When the Te_Si-Au_Si associate in silicon-I (charge 0, spin 1/2, about Cs symmetry, nucleus: Si with 3 Si at 2.32 Å and 1 Au at 2.35 Å, 2.35 Å from the atom with the most spin) is calculated with r²SCAN on HSE06 geometries (remark: rough, as it's sensitive to the k-mesh; the isotropic part lacks core polarization), the isotropic ²⁹Si hyperfine coupling a is 21.8 MHz and the axial ²⁹Si hyperfine coupling b (A∥ = a + 2b) is 0.93 MHz.
We ran r²SCAN on HSE06 geometries on the v_Si-P_Si associate in 3C-silicon carbide (space group F-43m) (3C polytype, charge -1, spin 1, about Cs symmetry, nucleus: Si with 4 C at 1.82 to 1.92 Å, 1.82 Å from the atom with the most spin, mean of 2 alike) (remark: the isotropic part lacks core polarization) and found that its isotropic ²⁹Si hyperfine coupling a is 11.9 MHz and its axial ²⁹Si hyperfine coupling b (A∥ = a + 2b) is -0.43 MHz.
We ran PBEsol on HSE06 geometries on an Ir_Si center in zinc blende SiGe (an ordered alloy, charge 0, spin 1/2, about C3v symmetry, nucleus: Si with 4 Ge at 2.40 Å, 7.78 Å from the atom with the most spin, mean of 3 alike) (remark: rough, as it's sensitive to the k-mesh; the isotropic part lacks core polarization) and found that its isotropic ²⁹Si hyperfine coupling a is -4.60 MHz and its axial ²⁹Si hyperfine coupling b (A∥ = a + 2b) is -1.65 MHz.
When the v_O-Ti_Hf associate in hafnon (hafnium orthosilicate) (charge -2, spin 1, about Cs symmetry, nucleus: Si with 4 O at 1.58 to 1.65 Å, 3.16 Å from the atom with the most spin) is calculated with r²SCAN on HSE06 geometries (remark: the isotropic part lacks core polarization), the isotropic ²⁹Si hyperfine coupling a is -6.19 MHz and the axial ²⁹Si hyperfine coupling b (A∥ = a + 2b) is -0.46 MHz.
We ran DD-PBE0 on HSE06 geometries on the P_Si-Ge_Si associate in β-silicon nitride (space group P63/m) (charge 0, spin 1/2, about C1 symmetry, nucleus: Si with 4 N at 1.66 to 1.74 Å, 2.99 Å from the atom with the most spin) (remark: this charge is never the stable one; the isotropic part lacks core polarization) and found that its isotropic ²⁹Si hyperfine coupling a is -42.0 MHz and its axial ²⁹Si hyperfine coupling b (A∥ = a + 2b) is -3.99 MHz.